Q: What does r2SCAN meta-GGA give for Nb2 Ni1 O6 (No. 12) (remark: doubtful)?
A: The hole mass (harmonic mean over directions) is 1.385 m_e.